Calculated properties

r2SCAN+rVV10 predicts that SiMe3(NMe2) adsorbed on amorphous Al2O3 with 7.2 OH per nm² (coverage 0.90 per nm², intact) (remark: not checked against measurements; one small patch, and a learned potential made the glass; the surface is metastable, as it has a lower form) has an adsorption energy E_ads (negative = exothermic) of -1.18 eV.
ωB97M-V//r2SCAN+rVV10 gives HF/hydroxylated m-ZrO₂(1̄11), bridging OH density 4.5 nm⁻² (associative (non-dissociative) adsorption at 0.75 nm⁻²) (remark: not checked against measurements; at best metastable, as a reacted form is lower in r2SCAN+rVV10) an adsorption energy E_ads (negative = exothermic) of -0.85 eV.
rev-vdW-DF2 predicts that SiCl₃OCH(CH₃)₂ adsorbed on C54-TiSi₂(111) with Si termination (remark: this method missed its lab check) has an E_ads (negative if bound) of -0.58 eV and a formation energy with gas-phase CH₄, H₂O, SiH₄, HCl and H₂ molecules as reference of -1.85 eV.
RPBE-D3//r2SCAN+rVV10 predicts that atomic Cl adsorbed on α-quartz SiO2(0001) with 9.7 geminal silanols per nm² (coverage 0.70 per nm²) (remark: the same calculation in r2SCAN+rVV10 missed its lab check) has an adsorption energy E_ads (negative = exothermic) of -0.34 eV and an adsorption energy per half Cl₂ molecule consumed, free Cl₂ as reference of 0.96 eV.
HSE06-D3//r2SCAN+rVV10 gives BF3 adsorbed on fluorinated rutile TiO2(110), with 5.2 terminal F and 5.2 bridging F per nm² (coverage 0.87 per nm², intact) (remark: not checked against measurements; depends on the slab's thickness; the surface is metastable, as it has a lower form) an adsorption energy E_ads (negative = exothermic) of -0.27 eV.
r2SCAN+rVV10 predicts that SiMe3(NHSiMe3) adsorbed on β-Si3N4(0001) with 6.0 NH2 and 6.0 NH per nm² (associative (non-dissociative) adsorption at 0.67 nm⁻²) (remark: not checked against measurements) has an adsorption energy E_ads (negative = exothermic) of -0.64 eV.
r2SCAN+rVV10//rev-vdW-DF2 gives MoO2(acac)2 adsorbed on Mo(110) precovered with 24.0 B per nm² (1.75 nm² cell, acac: acetylacetonate) (remark: the same calculation in rev-vdW-DF2 missed its lab check on clean surfaces; a ligand has nearly left the adsorbed molecule; the search may have missed a lower arrangement of the layer) an E_ads (negative if bound) of -3.20 eV.
CCSD(T)-corrected RPA+rSE//r2SCAN+rVV10 gives SiH3(NMe2) adsorbed on Si(100)-(2×1), with one OH and one H on each dimer, and every OH on the same side of the row (coverage 0.85 per nm², intact) (remark: not checked against measurements) an adsorption energy E_ads (negative = exothermic) of -0.58 eV.
rev-vdW-DF2//r2SCAN+rVV10 gives hydroxylated bixbyite Y₂O₃(111) (3.1 bridging OH per nm²) with adsorbed Si₂Cl₆ (associative (non-dissociative) adsorption at 0.52 nm⁻²) (remark: not checked against measurements; partly dissociated, with a bond stretched by over 18%; at best metastable, as a reacted form is lower in r2SCAN+rVV10) an adsorption energy E_ads (negative = exothermic) of -2.43 eV.
ωB97M-V//r2SCAN+rVV10 predicts that H₂S adsorption on fluorinated monoclinic HfO₂(001), bridging F coverage 7.6 nm⁻² (associative (non-dissociative) adsorption at 0.95 nm⁻²) (remark: not checked against measurements; one of several forms of this termination; the surface is metastable, as it has a lower form) has an adsorption energy E_ads (negative = exothermic) of -0.90 eV.
r2SCAN+rVV10//rev-vdW-DF2 gives CoCp(CO)2 adsorbed on Co/Si-terminated CoSi(100) precovered with 20.5 Co per nm² (1.56 nm² cell) (remark: the same calculation in rev-vdW-DF2 missed its lab check on clean surfaces; the energy of spin polarization is rev-vdW-DF2's; a pose with a barely broken bond is lower; an adsorbed state may be short-lived; it may split as it lands; the slab's lower magnetic state isn't used) an E_ads (negative if bound) of -4.18 eV.
r2SCAN+rVV10 gives MoO2Cl2 adsorbed on bare W(110) (coverage 0.88 per nm², intact) (remark: this method missed its lab check; partly dissociated, with a bond stretched by over 18%; at best metastable, as a reacted form is lower in r2SCAN+rVV10) an adsorption energy E_ads (negative = exothermic) of -5.19 eV.
optB88-vdW//rev-vdW-DF2 gives adsorbed C₂H₂ on Ru(101̄5) (remark: the same calculation in rev-vdW-DF2 missed its lab check) an E_ads (negative if bound) of -3.09 eV and a formation energy referenced to gas-phase CH₄ and H₂ of 1.34 eV.
HSE06-D3//r2SCAN+rVV10 gives Hf(NEtMe)4 adsorbed on fluorinated wurtzite ZnO(10-10), with 11.9 F per nm² (associative (non-dissociative) adsorption at 0.50 nm⁻²) (remark: not checked against measurements; the surface is metastable, as it has a lower form; a bond of the surface opens) an adsorption energy E_ads (negative = exothermic) of -2.68 eV.
optB88-vdW//rev-vdW-DF2 gives Al(hfac)(CH3)2 adsorbed on Rh(211) (hfac: hexafluoroacetylacetonate) (remark: the same calculation in rev-vdW-DF2 missed its lab check; some starts fell apart, so it may be short-lived) an E_ads (negative if bound) of -2.59 eV and a ΔE_f (vs. Al(s), CH₄(g), H₂O(g), HF(g), H₂(g)) of 6.08 eV.
rev-vdW-DF2 predicts that atomic H adsorbed on θ-TaN(0001), with a full layer of NH in the places of the next N (adsorbate surface density 1.12 × 10¹⁸ m⁻²) (remark: not checked against measurements; an idealized termination) has an adsorption energy E_ads (negative = exothermic) of -2.40 eV and an adsorption energy per half H₂ molecule consumed, free H₂ as reference of 0.03 eV.
r2SCAN+rVV10 predicts that amorphous InGaZnO₄ bearing 6.9 OH per nm², with adsorbed N₂H₄ (associative (non-dissociative) adsorption at 0.86 nm⁻²) (remark: not checked against measurements; one small patch, and a learned potential made the glass; the surface is metastable, as it has a lower form) has an adsorption energy E_ads (negative = exothermic) of -1.43 eV.
rev-vdW-DF2 gives cyclo[CH₂CH₂CH₂CHCH]/Al₃Ta(110) adsorption system (Al-terminated surface) (remark: this method missed its lab check) an E_ads (negative if bound) of -0.61 eV and a formation energy referenced to gas-phase CH₄ and H₂ of 4.20 eV.
HSE06-D3//r2SCAN+rVV10 predicts that W(CO)6 adsorbed on a free monolayer of h-BN (coverage 0.74 per nm², intact) (remark: not checked against measurements) has an adsorption energy E_ads (negative = exothermic) of -0.44 eV.
rev-vdW-DF2 gives SiH₂I₂ adsorbed on the Ni/Si-terminated NiSi(111) surface (remark: this method missed its lab check; some starts fell apart, so it may be short-lived) an E_ads (negative if bound) of -0.68 eV and an energy of formation from HI(g), SiH₄(g) and H₂(g) of -2.01 eV.
r2SCAN+rVV10 predicts that Ru(EtCp)2 adsorbed on bare Cu(111) (coverage 0.67 per nm², intact) (remark: this method missed its lab check) has an adsorption energy E_ads (negative = exothermic) of -1.08 eV.